Calculations on the (110) facet of tetragonal Nb<sub>3</sub>Ga<sub>2</sub> (space group No. 127) with r2SCAN meta-GGA yield a workfunction of 4.31 eV.